{"formula": "luzonite Ga3AlAs4", "sg": "P-43m", "case": "interstitial Fe, an ordered alloy", "xc": "HSE06", "d_NN(Fe–As) at q = +2 [angstrom]": 2.49, "d_NN(Fe–Ga) at q = +1 [angstrom]": 2.56}